Computed values

GeSi2 (I4_1/amd, tetragonal) was studied in GGA-PBE, where its formation energy equals 0.03 eV/atom.
Within GGA-PBE, ZnCdSe2 (P3m1, trigonal) is found to have a volume of 26.6 Å³/atom.
A sheet of HfS2 was studied in LDA, where its electron affinity equals 5.39 eV.
Within LDA (VWN), Ta2AsP (Imm2, orthorhombic) is found to have a density of states within about 0.4 eV of the Fermi level of 0.200 states/eV per atom.